DFT results

Within PBE0-D3(BJ)/SMD//B3LYP-D4, Si-C oxidation in Si(OH)F2-CH2SiH3 (SiC or SiCO cluster model) by H2O2 with F⁻, aqueous (3 additional explicit water molecules, 1 M preassociated etchant, stepwise oxidation) (remark: this method missed its lab check; the change with temperature is unreliable) is found to have a log10 of the pseudo-first-order Eyring rate constant per bond in s⁻¹ at 80 °C and 1 mol/L preassociated etchant of -6.1.
the aqueous cleavage of the Si-Br bond of Si(SiH3)3-Br (a cluster model of silicon after a halogen's etch) by acid hydrolysis with H3O⁺ (2 further explicit waters, etchant at 1 mol/L, associative path) was studied in LC-ωPBE-D3(BJ)/SMD//B3LYP-D4 (remark: this method missed its lab check; the change with temperature is unreliable; rough, as its top isn't a saddle; probably too high, as the hydronium must stay beside the bond), where its log₁₀(k_TST/s⁻¹) per bond (80 °C, [etchant] = 1 M) equals -0.2 and its log₁₀(k_TST/s⁻¹) per bond (160 °C, [etchant] = 1 M) equals 0.7.
Within ωB97M-V/C-PCM//B3LYP-D4, the reaction of HF with SiF3–N(CH3)2 (model compound for SiCN) that cleaves the Si–N linkage in aqueous solution (associative attack at 1 molar etchant, with 3 more water molecules included explicitly) (remark: this method missed its lab check; the change with temperature is unreliable; rough, as its top isn't a saddle; ωB97M-V's Si-N barriers are far below those from measured etch rates) is found to have a log₁₀(k_TST/s⁻¹) per bond (80 °C, [etchant] = 1 M) of 3.6.
Within PBE0-D3(BJ)/SMD//B3LYP-D4, the cleavage of the Si–O bond by aqueous F⁻ in the Si(OH)2F-OSiH3 cluster model of SiO2 (associative path, 1 extra explicit water, 1 M etchant) (remark: this method missed its lab check; the change with temperature is unreliable; with so few waters the barrier may be far off) is found to have a log₁₀(k_TST/s⁻¹) per bond (80 °C, [etchant] = 1 M) of 4.4.
the NH3-aided aqueous reaction of water with the SiGe model cluster SiH(GeH3)(OH)-GeH3 that breaks the Si–Ge bond (associative attack at 1 molar etchant, with 3 more water molecules included explicitly) was studied in PBE0-D3(BJ)/SMD//B3LYP-D4 (remark: this method missed its lab check; the change with temperature is unreliable; ωB97M-V's barriers for Ge and SiGe are far above those from measured etch rates), where its log₁₀(k_TST/s⁻¹) per bond (80 °C, [etchant] = 1 M) equals 4.5.
the reaction of aqueous HF with SiH(SiH3)2-H (a cluster model of silicon) that breaks the Si-H bond (without additional explicit water molecules, etchant 1 mol L⁻¹, direct path (no adduct)) was studied in PBE0-D3(BJ)/SMD//B3LYP-D4 (remark: this method missed its lab check; the change with temperature is unreliable), where its log₁₀(k_TST/s⁻¹) per bond (80 °C, [etchant] = 1 M) equals -13.0.
the aqueous cleavage of the Sc-O bond of ScF2(H2O)-OSc(OH)2(H2O) (a cluster model of Sc2O3) by HF (3 further explicit waters, etchant at 1 mol/L, a path on which the metal first binds the new group) was studied in ωB97M-V/SMD//B3LYP-D4 (remark: this method missed its lab check; the change with temperature is unreliable; the metal has fewer neighbors than in many solids, so may react far more easily than its film; the metal may hold too few waters; ωB97M-V's barriers on metals are below measured ones; forms with a further bridge, which can be much lower, were left out), where its log₁₀(k_TST/s⁻¹) per bond (80 °C, [etchant] = 1 M) equals 5.6.
Ge-O bond rupture in Ge(OH)3-OH induced by OH⁻ in aqueous solution (associative attack at 1 molar etchant, with 3 more water molecules included explicitly) was studied in r²SCAN-D4/SMD//B3LYP-D4 (remark: this method missed its lab check; the change with temperature is unreliable), where its log₁₀(k_TST/s⁻¹) per bond (80 °C, [etchant] = 1 M) equals 7.2.